Simulation summary

compound, space group, system, theory, remark, result
BiAsSeTe2, "R-3m, #166", -, SCAN+rVV10, doubtful: the gap is so narrow that the bands may be inverted, electron band mass 0.08 m_0
Nb9Fe2Ru, C2/m, +1% biaxial strain in the (001) plane, SevenNet-0 (machine-learned potential), -, ΔE vs. the undeformed cell 1.250 meV atom⁻¹; average in-plane stress (tensile positive) 1.191 GPa
InGaAl4As6, "P3m1, #156", -, evGW@r²SCAN, -, computed direct band gap 1.674 eV
Nb2MoRu4Ir, P4/mmm, -, DFT-HSE06, -, ΔEf -0.19 eV per atom
MoN2, "P6_3/mmc, #194", -, optB86b-vdW, -, volume per atom 9.4 Å3/atom
Ta2VN3, "P-62c, #190", -, HISS+SOC, -, computed bandgap 0.00 eV
Cs3OI, "Pm-3m, #221", -, WC, -, electron band mass 0.31 m_0
Y5AlN6, "Cmmm, #65", -, DFT-PBEsol, -, ΔEf -1.60 eV per atom
Li2Sc2Se3Te, "C2, #5", -, DFT-PBEsol, -, volume per atom 27.3 Å3/atom
FrNbN2, "Fd-3m, #227", -, r²SCAN+SOC, -, computed bandgap 1.89 eV
Zr2Zn2Sn, Cmmm, -, DFT-r2SCAN, -, volume per atom 18.8 Å3/atom
NbPt2, "Immm, #71", -, GAM, -, computed bandgap 0.00 eV
KCdSbBr3Cl3, P1, -, DFT-PBEsol, -, volume per atom 32.6 Å3/atom
TaSi2C3, "P3m1, #156", +2% uniaxial strain along [0001], N12, -, volume per atom 11.4 Å3/atom
HfTi2GeO8, Cmmm, -, DFT-PBEsol, -, incompressibility 225 GPa
SrCaO4, P2/c, -, DFT-HSE06, -, "density 3.813 g/cc; mean NN distance 1.800 Å; cell parameter a 6.952 Å; unit-cell parameter b 3.760 Å; c-axis lattice parameter 7.206 Å; ∠(a, c) of the conventional cell 117.6 deg"
BaLi2Te2, I4/mmm, -, PET-OMat-S+D3(BJ) (machine-learned potential), -, lowest zone-centre optic mode frequency (negative when imaginary) 64.17 1/cm
alpha-MgSO4, -, -, DFT-HSE06, -, computed bandgap 7.79 eV
CoPdP, "P4/nmm, #129", -, DFT-PBEsol, -, "density of electronic states g(E) within roughly 0.2 eV on either side of the Fermi level 0.250 states/eV per atom; intraband plasma frequency ωp (isotropic average) 2.520 eV; ωp (basal plane) 2.509 eV; c-axis Drude plasma frequency 2.542 eV; product of resistivity and electron mean free path, averaged over directions 32.48 10⁻¹⁶ Ω m²; ρλ perpendicular to the c-axis 31.56 10⁻¹⁶ Ω m²"
YZrP2, R-3m, -, DFT-r2SCAN, -, "density 4.918 g/cc; mean NN distance 2.707 Å; cell parameter a 3.852 Å; c-axis lattice parameter 19.08 Å; ⟨dNN⟩ (Zr site, 6-fold coordination) 2.679 Å"
GeH2, P43212, -, r²SCAN+rVV10, without LO-TO splitting, highest optical phonon frequency at Γ 1720 1/cm
SrCuNiP2, I-4m2, -, DFT-PBEsol, -, incompressibility 107 GPa
Pb2AlTaO6, "P4/mmm, #123", -, MACE-MPA-0 (machine-learned potential), -, incompressibility 170 GPa
TlAlS2, "C2/c, #15", -, DFT-HSE06, doubtful: it relaxed to a cell whose proportions differ from the given one's by over 8%, computed bandgap 2.88 eV
BeMgZn2Te4, "P-42m, #111", -, DFT-r2SCAN, -, ΔEf -0.63 eV per atom
Mg2FeH6, "Fm-3m, #225", at 10 GPa, DFT-PBEsol, -, Voigt–Reuss–Hill shear modulus 80.74 GPa; VRH-averaged elastic modulus E 198.3 GPa; c11 223.7 GPa; c12 70.67 GPa; c44 83.68 GPa
BaCo2B2, I4/mmm, -, DFT-HSE06, -, density of electronic states g(E) within roughly 0.2 eV on either side of the Fermi level 0.218 states/eV per atom
La2PtAu, R3m, -, LAK, -, computed bandgap 0.00 eV
InAl3P2Sb2, "R3m, #160", +1% biaxial strain in the (0001) plane, DFT-r2SCAN, -, ΔE vs. the undeformed cell 2.240 meV atom⁻¹; average in-plane stress (tensile positive) 1.353 GPa
Zr2Co2Ag, "Immm, #71", +1.5% biaxial strain in the (001) plane, EAM (force field), doubtful: it relaxed to a cell whose proportions differ from the given one's by over 8%, ΔE vs. the undeformed cell 3.371 meV atom⁻¹; average in-plane stress (tensile positive) 2.076 GPa
Sn3Ge2C, "I-4m2, #119", -, LDA (VWN), -, computed bandgap 0.00 eV
Na2ThAs2, "P-3m1, #164", +1.2% biaxial strain in the (11-20) plane, DFT-PBEsol, -, lowest zone-centre optic mode frequency (negative when imaginary) 103.5 1/cm